First-principles data

| formula | space group | system | functional | remark | result |
|---|---|---|---|---|---|
| uncharged aqueous species [Si(C9H6NO)(OH)3] | - | trigonal bipyramidal, singlet, ligand bound by 1 phenolic O and 1 ring N; ligand, in any protonation state: 8-hydroxyquinolinate | ωB97M-V/SMD//B3LYP-D4 with 12 explicit outer waters | - | summed IAO partial charge of the outer waters -0.05 e |
| an adatom of H on free-standing monolayer GaS | - | - | r²SCAN+rVV10 | the same atoms are lower as another defect; not checked against measurements | binding energy of the free neutral atom to the sheet (positive if bound) 0.43 eV |
| amorphous SiO2 with 4.1 OH per nm² | - | Mo(CO)6 adsorbed on a full inhibitor layer of trimethoxy(propyl)silane (bound by Si(nPr)(OMe)3 + H* → SiC5H13O2* + CH4O; 2.8 per nm²), 1.45 nm² cell, gas at 10 Pa | transition-state theory on ωB97M-V//r²SCAN+rVV10 | not checked against measurements; one patch of a glass that a learned potential made; the slab has a lower form; with estimated vibrations | log₁₀ of the equilibrium fractional surface coverage of the undissociated molecule at 250 °C, reactions excluded -8.7 |
| the reaction Ir(Cp)* → Ir* + (Cp)* on Al/Ir-terminated IrAl(110) | - | - | optB88-vdW//rev-vdW-DF2 | the same calculation in rev-vdW-DF2 missed its lab check; DFT didn't follow the whole path | E_a from the adsorbed reactant 1.49 eV |
| LuPd2Si2 | #139 | - | PBEsol + Boltzmann transport | the same calculation in r2SCAN missed its lab check | phonon-limited electrical resistivity along a at 295 K 23.0 μΩ·cm; phonon-limited electrical resistivity along c at 295 K 9.61 μΩ·cm; direction-averaged phonon-limited resistivity at 295 K 15.7 μΩ·cm |
| solid C10H24Cl2GeN6 (SMILES CN(C)C(=[N][Ge]([Cl])([Cl])[N]=C(N(C)C)N(C)C)N(C)C) | - | molecular crystal, space group P21/c, 4 formula units per primitive cell | PBE0-D4//rev-vdW-DF2 | the same calculation in rev-vdW-DF2 missed its lab check on differences between like compounds | sublimation energy excluding zero-point and thermal contributions 124.0 kJ/mol; latent heat of sublimation at 298 K, estimated by subtracting 2RT from the static energy 119.0 kJ/mol; DFT-D4 dispersion term in the electronic sublimation energy 120.2 kJ/mol |
| O_i at the bcc Mo Σ33 (-2 -13 5)/(-3 -3 2) asymmetric boundary (33.6°) | - | site ranked 1 of 90 from the most stable by a learned potential, 0.72 solute atoms per nm² | RPBE | not checked against measurements | segregation energy relative to the most stable bulk Mo site (negative = bound) -2.38 eV |
| Al7BN8 | Cm | Hf on Al's site, an ordered alloy, on the 4b site with 4 N neighbours at a mean 1.90 Å, with the pure elements as reservoirs | rev-vdW-DF2 with HSE06 band edges | a lower state may be missing; not checked against measurements | defect formation energy E^f for a mid-gap Fermi level 0.71 eV; stable charge state q at midgap E_F 1 e |
| isolated neutral Ru–I atom pair | - | lowest electronic state found, relative to the separate atoms | scalar-relativistic LDA | not checked against measurements | V(r = 2.4 Å) -3.825 eV |
| wurtzite ZnO | #186 | niobium replacing zinc, charge +3, no free-carrier scattering, 1e20 defects/cm³ | PBEsol (partly with r²SCAN force constants) + T-matrix and Boltzmann transport | the same calculation in r2SCAN missed its lab check on dopants that give free carriers; the defect's scattering is probably a little low; the change in the bonds probably reaches beyond the atoms calculated; the longest shear waves are probably too slow | average inverse phonon lifetime due to defects at 0.5 THz 0.32 ns⁻¹; average inverse phonon lifetime due to defects at 1 THz 3.3 ns⁻¹ |
| gas-phase reaction Ti(CF3)(NMe2)3 → Ti(CF3)(NMe2)2 + NMe2 | - | - | ωB97M-V//PBE0-D3(BJ) | not checked against measurements; unsure, as CCSD(T) disagrees; a species has a lower, rearranged form | ΔH_diss(298 K) of the bond 342.6 kJ/mol; G(products) − G(reactants) at 298 K and 1 bar 275 kJ/mol; G(products) − G(reactants) at 500 K and 1 bar 230 kJ/mol; G(products) − G(reactants) at 700 K and 1 bar 186 kJ/mol |
| isolated neutral Li–N atom pair | - | lowest electronic state found, head-on collision, by centre-of-mass energy | scalar-relativistic CCSD(T) | not checked against measurements | minimum internuclear distance at a collision energy of 1000 eV 0.146 Å; minimum internuclear distance at a collision energy of 3000 eV 0.0684 Å |
| amorphous In-Ga-Zn oxide (In:Ga:Zn = 1:2:1) | - | O atom (bonded to 2 In and 1 Ga; 3.93 Å from the defect) at interstitial H (charge -1; as a hydroxyl; nearest metals Zn at 2.3 Å, Zn at 2.4 Å, Ga at 2.5 Å, In at 2.7 Å and In at 3.0 Å) | DFT-r2SCAN | not checked against measurements; a learned potential made the glass; metals trap two of the electrons, and in HSE06 such forms are almost never as stable as charge +1; without the cell's charged background, about 0.2 eV higher per unit of positive charge; with the core hole its sign may differ | O 1s BE shift (initial state only) vs. mean O BE of the defect-free film -0.64 eV; O 1s BE shift (initial state only, same atom, defective minus pristine) -0.21 eV |
| NiAl | Pm-3m | Br trapped at a vacancy of Al, Br next to 8 Ni and 6 Al, including the vacancy's formation, Br taken from HBr with release of H2, removed Al referred to the pure element | r²SCAN+rVV10 on rescaled r²SCAN geometries | not checked against measurements | heat of solution without zero-point correction 4.91 eV; solution energy with zero-point vibrational energy (ZPVE) evaluated at the r2SCAN level 4.90 eV |
| zinc blende SiGe | - | silicon vacancy defect, an ordered alloy, charge -3, spin 1/2, about C2v symmetry, nucleus: Si with 4 Ge at 2.40 to 2.43 Å, 2.43 Å from the atom with the most spin, mean of 4 alike | r²SCAN on HSE06 geometries | the isotropic part lacks core polarization | A_iso(²⁹Si) -3.70 MHz; silicon-29 dipolar hyperfine coupling constant (A∥ − A_iso)/2 -1.44 MHz |
| fluorinated (-111) surface of monoclinic HfO2 with 18.3 F atoms per nm² | - | C atom (bonded to 3 H and N; one of 8 alike) of intact adsorbed Hf(NMe2)4, coverage 0.76 per nm² | r²SCAN+rVV10 | the surface is metastable, as it has a lower form; a bond of the surface opens | d_C-H 1.09 Å; d_C-N 1.48 Å; height z (z = 0 at the top heavy atom of the adsorbate-free surface) 1.8 Å |
| Si–O bond cleavage in SiF3-OSiH3 (a cluster model of SiO2) by H3PO4 in aqueous solution | - | 3 further explicit waters, etchant at 1 mol/L, associative path | ωB97M-V/C-PCM//B3LYP-D4 | this method missed its lab check; in ωB97M-V/SMD it lies below a neighboring minimum, so is no barrier from that side | ΔG_TS1 relative to the sum of the isolated reactants (Si–O bond making, T = 25 °C) 22.9 kJ/mol; ΔG(TS3, H transfer) vs. separated reactants at 25 °C 17.5 kJ/mol |
| amorphous Ti36Al54C10 | - | melt-quenched | DFT-PBEsol | some light atoms bonded to each other; a learned potential made the glass | total DOS per atom at the Fermi energy 0.62 states/(eV atom) |
| Ir(CO)3 adsorbed on Si-terminated IrSi(011) (axes b < a < c) | - | - | RPBE//rev-vdW-DF2 | the same calculation in rev-vdW-DF2 missed its lab check | reaction energy to form it from solid iridium and gaseous CH4, H2O and H2 4.88 eV |
| In3AlAs4 | #215 | copper replacing aluminum, an ordered alloy | DFT-HSE06 | spin-orbit coupling matters here, and is left out; may be too deep; less sure for a partly filled d or f shell; this method missed its lab check | E(0/1-) - E_VBM 0.26 eV; E_CBM - E(0/1-) 0.77 eV; E(1-/2-) - E_VBM 0.64 eV; E_CBM - E(1-/2-) 0.40 eV |
| reaction 3/2 RuSi(s) + SiH3Cl(g) → 3/4 Ru2Si3(s) + 1/4 SiCl4(g) + 3/2 H2(g) | - | - | optB88-vdW//rev-vdW-DF2 | not checked against measurements | electronic reaction energy ΔE_r -0.64 eV; Δ_rG at 200 °C, p_i = 1 bar for every gas -0.95 eV; Δ_rG at 300 °C, p_i = 1 bar for every gas -1.00 eV; Δ_rG at 400 °C, p_i = 1 bar for every gas -1.06 eV |
| bilayer of WSSe (Se-W-S from the bottom) on MoSSe (Se-Mo-S from the bottom) in AbA CbC stacking | - | sites lettered from the bottom, anions in capitals, strained to a common lattice | HSE06-D3(BJ) on r²SCAN+rVV10 geometries | not checked against measurements | ΔV (top vacuum − bottom vacuum) -1433.8 mV |
| gaseous InI | - | name: indium monoiodide | ωB97M-V//ωB97X-D3(BJ) | - | In-centred 5p character of the orbital holding the additional electron in the structurally relaxed anion 92 %; I-centred 5p character of the orbital holding the additional electron in the structurally relaxed anion 5 %; RMS radius of the excess-electron orbital in the relaxed anion 2.6 Å |
| O dangling bond (one Hf back-bond) near the a-HfO2/1L-WS2 interface | - | 1.4 Å into the amorphous HfO2 from interface 1, total charge 0, reaction: O-H + H′2 → O-H′ + HH′ | r²SCAN+rVV10 + harmonic transition-state theory | one path at one site in one model; more than one step, with one saddle converged; only H's modes are counted, with one too many at the saddle; no tunnelling; not checked against measurements | deuterium kinetic isotope effect (k_H/k_D) on the forward rate constant at 125 °C 1.3; deuterium kinetic isotope effect (k_H/k_D) on the forward rate constant at 400 °C 1.3; k_H/k_D for the reverse reaction at 125 °C 1.3; k_H/k_D for the reverse reaction at 400 °C 1.3 |